Computed values

Formula	Space group	Functional	Result
SeAs2O6F2	P-3	LDA	reciprocal of the direction-averaged inverse hole effective mass 2.751 m_0
Cd3Zn2S4Se	R3m	PBEsol	enthalpy of formation -0.66 eV per atom